MnCa₅Se₆ in C2/m, no. 12
functional: r²SCAN+rVV10
rms displacement at 298 K (Se, a): 0.092 Å
rms displacement at 298 K (Se, b): 0.091 Å
rms displacement at 298 K (Se, c): 0.092 Å

CoBa₂B₆O₁₂ in R3̄, no. 148
functional: r²SCAN+U
rms displacement at 298 K (Ba, c): 0.101 Å
rms displacement at 298 K (Ba, perpendicular to c): 0.087 Å
rms displacement at 298 K (Co, c): 0.093 Å
rms displacement at 298 K (Co, perpendicular to c): 0.079 Å
rms displacement at 298 K (B, c): 0.107 Å
rms displacement at 298 K (B, perpendicular to c): 0.079 Å

MnCo₄S₈ in C2/m, no. 12
functional: r2SCAN
rms displacement at 298 K (S, a): 0.099 Å
rms displacement at 298 K (S, b): 0.077 Å
rms displacement at 298 K (S, c): 0.085 Å

Cs₂KMnC₆N₆ in P2₁/c, no. 14
functional: r2SCAN
rms displacement at 298 K (Mn, a): 0.166 Å
rms displacement at 298 K (Mn, b): 0.147 Å
rms displacement at 298 K (Mn, c): 0.161 Å
rms displacement at 298 K (C, a): 0.190 Å
rms displacement at 298 K (C, b): 0.175 Å
rms displacement at 298 K (C, c): 0.191 Å

HoMnO3 in Pnma
functional: r²SCAN+U
rms displacement at 298 K (O, a): 0.077 Å
rms displacement at 298 K (O, b): 0.075 Å
rms displacement at 298 K (O, c): 0.073 Å

YAuSn in P63mc
functional: r2SCAN
rms displacement at 298 K (Y, c): 0.083 Å
rms displacement at 298 K (Y, perpendicular to c): 0.085 Å
rms displacement at 298 K (Au, c): 0.109 Å
rms displacement at 298 K (Au, perpendicular to c): 0.090 Å
rms displacement at 298 K (Sn, c): 0.083 Å
rms displacement at 298 K (Sn, perpendicular to c): 0.080 Å

sodium nickel fluoride (NaNiF₃) in Pnma, no. 62
functional: r²SCAN+U
rms displacement at 298 K (Na, a): 0.109 Å
rms displacement at 298 K (Na, b): 0.131 Å
rms displacement at 298 K (Na, c): 0.116 Å
rms displacement at 298 K (Ni, a): 0.073 Å
rms displacement at 298 K (Ni, b): 0.075 Å
rms displacement at 298 K (Ni, c): 0.077 Å

vlodavetsite (Ca₂Al(SO₄)₂ClF₂·4H₂O)
functional: r2SCAN
rms displacement at 298 K (S, c): 0.096 Å
rms displacement at 298 K (S, perpendicular to c): 0.094 Å
rms displacement at 298 K (Cl, c): 0.085 Å
rms displacement at 298 K (Cl, perpendicular to c): 0.180 Å
rms displacement at 298 K (O, c): 0.126 Å
rms displacement at 298 K (O, perpendicular to c): 0.128 Å

Mo₂Gd₂O₇ in I4₁/a, no. 88
functional: r²SCAN+U
rms displacement at 298 K (Gd, c): 0.083 Å
rms displacement at 298 K (Gd, perpendicular to c): 0.082 Å
rms displacement at 298 K (Mo, c): 0.054 Å
rms displacement at 298 K (Mo, perpendicular to c): 0.055 Å
rms displacement at 298 K (O, c): 0.078 Å
rms displacement at 298 K (O, perpendicular to c): 0.078 Å

La2CuTiS5 in Cmc21
functional: r2SCAN
rms displacement at 298 K (La, a): 0.070 Å
rms displacement at 298 K (La, b): 0.088 Å
rms displacement at 298 K (La, c): 0.092 Å
rms displacement at 298 K (Cu, a): 0.111 Å
rms displacement at 298 K (Cu, b): 0.107 Å
rms displacement at 298 K (Cu, c): 0.100 Å

ordered MgSe₀.₈S₀.₂ in Immm, no. 71
functional: r2SCAN
rms displacement at 298 K (S, a): 0.087 Å
rms displacement at 298 K (S, b): 0.093 Å
rms displacement at 298 K (S, c): 0.086 Å

K3MnH5 in I4/mcm
functional: r2SCAN
rms displacement at 298 K (K, c): 0.162 Å
rms displacement at 298 K (K, perpendicular to c): 0.166 Å
rms displacement at 298 K (Mn, c): 0.122 Å
rms displacement at 298 K (Mn, perpendicular to c): 0.147 Å
rms displacement at 298 K (H, c): 0.245 Å
rms displacement at 298 K (H, perpendicular to c): 0.259 Å